| Crystal | Space group | System | Theory | Remark | Work function φ [eV] | experiment |
|---|---|---|---|---|---|---|
| FeAsS(0 0 1) | P21/c, monoclinic | 10.7 Å film | GGA-PBE | doubtful | 4.83 | - |
| NaCl-type AlAs(1 1 0) | - | 13.0 Å film | optB88-vdW | - | 4.71 | - |
| Co3Ge2(11-20) | P-6m2, hexagonal | 3.9 Å film | GGA-PBE | - | 4.72 | - |
| Cu | - | (110) surface slab, about 9 Å thick | optB88-vdW | - | 4.66 | - |
| YNi2B2C | I4/mmm | (100) surface, 3.5 Å film | GGA-PBEsol | - | 4.39 | - |
| TiH2 | - | (101) film, about 8 Å thick, with O for the outermost H | revPBE | - | 4.70 | - |
| hcp Ag | P63/mmc | (10-10) surface, 7.5 Å film | GGA-PBEsol | - | 4.56 | Ag (phase not stated): work function = 4.3 eV (vacuum work function) |
| ThPt2Si2 | P4/nmm | (100) surface, 6.4 Å film | r²SCAN | - | 4.17 | - |